DFT results

vanadium occupying one Mo lattice site in 2H-MoS₂ (free-standing monolayer, εxx = εyy = +2%) by r2SCAN+rVV10 (remark: a lower bound, as the guest's own compounds aren't counted; not checked against measurements) -> formation energy in charge state 0, Mo-rich conditions, with V in equilibrium with bcc V 0.09 eV, formation energy in charge state 0, S-rich conditions, with V in equilibrium with bcc V -2.64 eV
dissociation of adsorbed NO into adsorbed N and O on Si-terminated hexagonal MoSi₂(101̄1) by r2SCAN+rVV10//rev-vdW-DF2 (remark: not checked against measurements) -> reaction energy E_rxn, non-interacting separate adsorbates -2.42 eV
lead zirconium titanium oxide Pb₂ZrTiO₆ (No. 160), zinc interstitial (Znᵢ) by r2SCAN with HSE06 band edges (remark: a lower state may be missing; a further charge may be stable) -> most positive stable charge 2 e, lowest charge state that is stable 0.00 e
4H-SiC (P63mc), interstitial Co, 4H polytype, charge 0, spin 1/2, about Cs symmetry, nucleus: Si with 4 C at 1.87 to 1.99 Å and 1 Co at 2.22 Å, 2.22 Å from the atom with the most spin, mean of 2 alike by r2SCAN on HSE06 geometries (remark: this charge is never the stable one; the isotropic part lacks core polarization) -> isotropic hyperfine constant a(²⁹Si) 2.27 MHz, anisotropic ²⁹Si hyperfine constant b (A∥ = a + 2b) -4.75 MHz
(111)-oriented Si with 100% of its top-layer atoms carrying one CH₃ apiece, etch step (*Si)3Si(CH3) + HF(g) + H2O(g) → (*Si)2SiF(CH3) + *SiH + H2O(g) (HF breaking the Si-Si back bond, with H2O as the proton's relay), simulation box with 1.15 nm² in-plane area by HSE06-D3(BJ)//r2SCAN+rVV10 (remark: r2SCAN+rVV10 missed its lab check on barriers) -> activation energy Ea with respect to the adsorbed reactant state 3.37 eV, relative TS energy (separated reactants = 0) 2.74 eV, Ea,rev (from adsorbed products) 2.62 eV
parallel bilayer of SnS2 in AbC CaB stacking, stacking order: bottom → top, anions: uppercase by r2SCAN+rVV10 (remark: not checked against measurements) -> total energy relative to the AbC AbC-stacked bilayer 73.25 meV per unit cell, vertical distance between the nearest atomic planes of adjacent layers 3.775 Å
amorphous phase of InGaZnO₄ (270 K/ps quench), O atom (bonded to 1 In and 3 Zn; 2.84 Å from the defect) at an O vacancy holding one H (charge +1; as H on metal; the missing O was bonded to 1 In, 1 Ga and 2 Zn; nearest metals Zn at 1.6 Å, In at 2.2 Å, Zn at 2.6 Å, Ga at 3.1 Å and In at 3.4 Å) by DFT-r2SCAN (remark: such values missed their lab check; a learned potential made the glass; includes a lasting rearrangement of the glass) -> ¹⁷O C_Q 2.38 MHz, ηQ 0.27
Gd/F co-substituted polar orthorhombic Hf₀.₅Zr₀.₅O₂, Gd at 3.12% of the cation sublattice and F at 1.56% of the anion sublattice, zero stress, one Zr₁₆Hf₁₅GdO₆₃F special quasirandom structure (SQS) by r2SCAN+rVV10 -> mass density ρ 8.179 g/cm^3, ω_eff of the polar phonons 306 cm-1
clean Rh(111), C atom (bonded to 2 O and C, and to Rh of the surface) of intact adsorbed CF3COOH, at a coverage of 1.01/nm² by PBEsol ΔSCF on r2SCAN+rVV10 geometries (remark: not checked against measurements) -> C 1s core-level shift relative to C bonded to 2 O and one C in gas-phase CF₃COOH after adding the work function of the adsorbate-free surface -4.50 eV
cubic Y₂O₃, hydrogen interstitial (Hᵢ), most favourable atomic arrangement for each defect charge by DFT-r2SCAN (remark: not checked against measurements) -> minimum principal component of the elastic dipole tensor, charge state -1, Fermi level at the valence band maximum (positive for expansion) 2.1 eV, second-largest principal value of the elastic dipole tensor Pij at q = -1 with the Fermi level at the valence band edge (positive sign for expansion) 3.9 eV, largest principal value of the elastic dipole tensor in charge state -1 with the Fermi level at the VBM (positive for lattice expansion) 3.9 eV
B-doped wurtzite Al₀.₆₇Sc₀.₃₃N with B on 16.7% of cation sites, (0001) film, -3% biaxial strain, one Al₂₄Sc₁₆B₈N₄₈ SQS, single-domain by DFT (LDA) (remark: not checked against measurements) -> elastic stiffness coefficient c11 (Voigt notation) 290 GPa, elastic stiffness coefficient c12 (Voigt notation) 169 GPa, elastic stiffness coefficient c13 (Voigt notation) 142 GPa, elastic stiffness coefficient c33 (Voigt notation) 257 GPa, elastic stiffness coefficient c44 (Voigt notation) 73 GPa
the gas-phase dissociative electron attachment e⁻ + PtO(OH)2 → PtO(OH) + OH⁻ by CCSD(T)//ωB97X-D3(BJ) (remark: not checked against measurements; some of this molecule's thresholds have a large triples correction; spin-contaminated) -> thermochemical threshold at 0 K 0.49 eV
dissociation of adsorbed CH₃F into CH₃* and F* on Si-terminated TaSi₂(101̄2) by rev-vdW-DF2 -> r(C···F) of the scissile bond in the transition structure 1.89 Å, magnitude of the TS imaginary frequency with the slab atoms held fixed 526 cm-1, transition-state net Bader charge of the adsorbate -0.41 e, zero-point energy correction to the forward activation energy -0.09 eV
non-crystalline In–Ga–Zn oxide with [In]:[Ga]:[Zn] = 3:1:1, O atom (neighbours In at 2.05 Å (which has 6 O), In at 2.07 Å (5 O), In at 2.09 Å (6 O)), no defects, quench #2, broadening = 1 eV, energy calibrated to expt. ZnO peak by LAK with a full core hole on r2SCAN geometries (remark: not checked against measurements; a learned potential made the glass) -> X-ray absorption cross-section σ at O K-edge peak 1 of 4 0.96 Mb, O K-edge XAS peak cross-section (peak 2 of 4) 0.65 Mb, O K-edge NEXAFS cross section at the 3rd of 4 maxima 0.83 Mb, peak absorption cross section σ_peak at the oxygen K edge (4th peak out of 4) 0.43 Mb
gaseous CH2FCHF2, name: 1,1,2-trifluoroethane by r2SCAN-D4//ωB97X-D3(BJ) (remark: not checked against measurements; the ion is at best metastable) -> adiabatic electron affinity (anion is a weakly bound complex of fragments) -0.21 eV, vertical detachment energy (VDE) of the anion as a loosely bound fragment complex 3.47 eV
gas-phase ligand-exchange reaction NbI₅ + Si₂H₆ → NbHI₄ + SiH₃SiH₂I by PW6B95-D3(BJ)//ωB97X-D3(BJ) (remark: not checked against measurements) -> enthalpy of reaction at 298 K 12.4 kJ/mol